Q: What does OFR2 give for a neutral Li_{Nb} center in LiBa3Nb2O9 [#164] (30-atom cell)?
A: The density of states N(E) averaged over approximately EF ± 0.4 eV is 0.896 states/eV per atom.

Task: estimate the DFT-PBEsol result for a neutral v_{Sb} center in CuSnSb [#156] (27-atom cell).
Answer: density of states N(E) averaged over approximately EF ± 0.4 eV 0.451 states/eV per atom

Q: What does DFT (r2SCAN) give for Au substituting for Ir in Mo6IrPt [Pm-3] (1 in 4)?
A: The density of states N(E) averaged over approximately EF ± 0.4 eV is 0.987 states/eV per atom.

Q: What does r2SCAN+D3(BJ)-ATM give for a neutral O interstitial in Cu2AsO4 [I41/amd] (28-atom cell)?
A: The density of states N(E) averaged over approximately EF ± 0.4 eV is 0.217 states/eV per atom, the spin polarisation near the Fermi level is -99.41 %, the net spin magnetisation per cell is 6 μ_B and the largest atomic spin magnetic moment is 0.591 μ_B.

Q: What does DFT (r2SCAN) give for a neutral v_{Sn} center in RuZnSn4 [#140] (24-atom cell)?
A: The density of states N(E) averaged over approximately EF ± 0.4 eV is 0.277 states/eV per atom.

Q: What does DFT (LDA) give for Cu8O7 [#119]?
A: The density of states N(E) averaged over approximately EF ± 0.4 eV is 0.633 states/eV per atom and the largest atomic spin magnetic moment is 0.002 μ_B.

Q: What does DFT (LDA) give for an Os_{Fe} center (site 2 of 3) in Fe6GaSi [#123] (16.7% Os)?
A: The density of states N(E) averaged over approximately EF ± 0.4 eV is 1.230 states/eV per atom, the spin polarisation near the Fermi level is 13.42 %, the net spin magnetisation per cell is 7.015 μ_B and the largest atomic spin magnetic moment is 2.382 μ_B.

Task: estimate the r2SCAN+rVV10+SOC result for Sn substituting for Al in Ni4Cu3Al [Pmm2] (1 in 4).
Answer: density of states N(E) averaged over approximately EF ± 0.4 eV 0.790 states/eV per atom

Q: What does DFT (r2SCAN) give for a Cd_{Ru} center (site 1 of 3) in Ru7B3 [#186] (1 in 28)?
A: The density of states N(E) averaged over approximately EF ± 0.4 eV is 0.809 states/eV per atom.

Task: estimate the DFT-PBEsol result for a Ru_{Co} center (site 1 of 2) in Fe5Co3 [#123] (1 in 12).
Answer: density of states N(E) averaged over approximately EF ± 0.4 eV 0.731 states/eV per atom, spin polarisation near the Fermi level -27.24 %, net spin magnetisation per cell 71.97 μ_B and largest atomic spin magnetic moment 2.738 μ_B

Task: estimate the r2SCAN+SOC result for Ti3Pt2PdZn2Al [#38].
Answer: density of states N(E) averaged over approximately EF ± 0.4 eV 0.612 states/eV per atom

Task: estimate the HSE03 result for ZrNbFe2AsP [#31].
Answer: density of states N(E) averaged over approximately EF ± 0.4 eV 0.487 states/eV per atom

Q: What does DFT (r2SCAN) give for Cr substituting for Al in V2AlC MAX phase [P63/mmc] (12.5% Cr)?
A: The density of states N(E) averaged over approximately EF ± 0.4 eV is 0.560 states/eV per atom, the spin polarisation near the Fermi level is -2.42 %, the net spin magnetisation per cell is 2.023 μ_B and the largest atomic spin magnetic moment is 3.178 μ_B.

Q: What does MS-B86bl give for SrPt3P [#12]?
A: The density of states N(E) averaged over approximately EF ± 0.4 eV is 0.406 states/eV per atom.

Q: What does hybrid DFT (HSE06) give for rocksalt ZrC [#225]?
A: The density of states N(E) averaged over approximately EF ± 0.4 eV is 0.115 states/eV per atom.

Q: What does DFT (r2SCAN) give for a Cd_{Al} center (11-fold site) in Ni6ZnAl8 [#148] (1 in 16)?
A: The density of states N(E) averaged over approximately EF ± 0.4 eV is 0.331 states/eV per atom.